Simulation summary

ordered Si0.5Sn0.125Ge0.375 [Pm]; PBE; energy of mixing from SiGe and SiSn in the Pm structure 11.88 meV/atom